First-principles data

When a bilayer of GaSe-type Ga2SSe (S-Ga-Ga-Se from the bottom) on SnS2 in AbC AbbA stacking (sites lettered from the bottom, anions in capitals, strained to a common lattice) is calculated with HSE06-D3(BJ) on r2SCAN+rVV10 geometries (remark: not checked against measurements), the electrostatic potential step (vacuum above minus below) is 225.0 mV.
We ran HSE06-D3(BJ) on r2SCAN+rVV10 geometries on AbC/CbA-stacked HfSSe over HfS2 (Se, Hf and S planes from the bottom up) (sites lettered from the bottom, anions in capitals, strained to a common lattice) (remark: not checked against measurements) and found that its electrostatic potential step (vacuum above minus below) is 34.2 mV.